[DFT (r2SCAN)] V4AuC2S (P-6m2): electrons per atom (filled shells, S 3p) = 4.5, band centre from the Fermi level (filled shells, S 3p) = -5.93 eV
[r2SCAN+rVV10 shifted to the HSE06 gap] KAgUS3 (Cmcm): calculated onset above band gap = 0.23 eV, onset of direct absorption at 10 per μm = 2.60 eV, direct absorption at 589 nm = 0.00 per μm, efficiency of an ideal solar cell 0.5 μm thick by direct absorption = 12.3 %